When PtCuFe2B4 (Pm, monoclinic) is calculated with PBEsol, the mean distance from the Cu site to its 7 nearest neighbours is 2.224 Å.